Computed values

formula & symmetry & system & method & remark & result \\
\hline
the Si adatom on Y-terminated CrB-type YSi(010) & - & ideal cut, lowest-energy termination & PBEsol & not checked against measurements; this ideal face wouldn't be stable in equilibrium & effective formation energy with chemical potentials set by the stoichiometric bulk crystal at 300 °C -0.30 eV \\
SnRhHf & P6̄2c & geometry optimized at the r²SCAN level & LAK & - & v_F (Fermi-surface average) 2.81 ×10⁵ m/s \\